Computed values

According to r2SCAN meta-GGA, Si self-diffusion in bulk diamond-cubic Si (charge 0) (remark: not checked against measurements; not relaxed in its magnetic state) has a migration barrier of the Si vacancy of 0.29 eV.